wurtzite CdS (P63mc): calculated and measured properties

Lattice thermal conductivity at 300 K: calculated: Boltzmann equation in r2SCAN 13.2 W/(m K); Boltzmann equation in the hybrid HSE06, by the Boltzmann equation in HSE06 16.7 W/(m K); PET-OMat-S+D3(BJ) (machine-learned potential) 12.82 W/(m K); Boltzmann equation in PBEsol 12.61 W/(m K); PET-MAD-S 1.6+D3(BJ) (machine-learned potential) 11.24 W/(m K); r2SCAN+rVV10 11 W/(m K); PBEsol 14.11 W/(m K); PET-OMat-S (machine-learned potential) 14.89 W/(m K); PET-OMAD-S (machine-learned potential) 14.71 W/(m K); r2SCAN 14.74 W/(m K); PET-MAD-S 1.6 (machine-learned potential) 12.54 W/(m K); Boltzmann equation in r2SCAN+rVV10 10.7 W/(m K); PET-OMAD-S+D3(BJ) (machine-learned potential) 11.79 W/(m K) | lab: 20 W/(m K) (thermal conductivity, 300 K, approximate); 0.16 W/(cm K), or 16 W/(m K) (thermal conductivity, 283 K); 15.9 W/(m K) (thermal conductivity, hexagonal, single crystal, 298 K); 15.91 W/(m K) (thermal conductivity, 298 K)
Electron mobility at 300 K: calculated: PBEsol on HSE06 bands+SOC 385.4 cm²/(V s) | lab: 0.034 m²/(V s), or 340 cm²/(V s) (300 K, intrinsic)
C66: calculated: PBEsol 16.7 GPa; r2SCAN 16.2 GPa; PBE+D3 14.9 GPa; SCAN 16.3 GPa; LAK 16.4 GPa; LDA 17.7 GPa; PBE0 17.9 GPa; BEEF-vdW 15.6 GPa; BLYP 17.1 GPa; HSE06 17.9 GPa; PBE 16.7 GPa; AM05 18.1 GPa; OFR2 15.6 GPa; revPBE+D3 12.9 GPa | lab: 16.2 GPa (hexagonal, class 6mm); 16.05 GPa (hexagonal, single crystal); 16.3 GPa (300 K)
Density: calculated: vdW-DF3-opt2 4.75 g/cm³; LDA 4.985 g/cm³; PBEsol 4.833 g/cm³; HSE06 4.7 g/cm³; r2SCAN+rVV10 4.79 g/cm³; optB86b-vdW 4.74 g/cm³; r2SCAN 4.72 g/cm³; PBE+D3(BJ) 4.765 g/cm³; HSE06+D3 4.89 g/cm³; r2SCANh 4.74 g/cm³; PBE 4.594 g/cm³; HSEsol 4.87 g/cm³ | lab: 4.82 g/cm³ (greenockite, hexagonal); 4.9 g/cm³
Debye temperature: calculated: BLYP 220.7 K; r2SCAN 215.9 K; PBE+rVV10L 210.8 K; SevenNet-l3i5+D3(BJ) (machine-learned potential) 187.5 K; PBE 218.4 K; r2SCAN+D3(BJ) 211.5 K; WC 214.1 K; PBEsol 217.8 K; HSE06 226.9 K; SevenNet-l3i5 (machine-learned potential) 205 K; r2SCAN+rVV10 209 K; SevenNet-0+D3(BJ) (machine-learned potential) 191.4 K; r2SCAN+SOC 216.4 K; LDA 221.3 K | lab: 219 K (wurtzite, 0 K); 215 K (wurtzite, calorimetric, low-temperature limit); 219.32 K (wurtzite, from elastic constants)
Cohesive energy: calculated: RPA, on the r2SCAN+rVV10 structure 2.66 eV/atom; AFQMC 2.879 eV/atom; diffusion Monte Carlo, on the r2SCAN+rVV10 structure 2.74 eV/atom; r2SCAN+rVV10 2.99 eV/atom; PBE 2.56 eV/atom; AFQMC, on the r2SCAN+rVV10 structure 2.87 eV/atom; r2SCAN 2.82 eV/atom | lab: 132 kcal/mol, or 2.86 eV per atom; 128 kcal/mol, or 2.78 eV per atom; 2.85 eV per atom (Born-Haber cycle)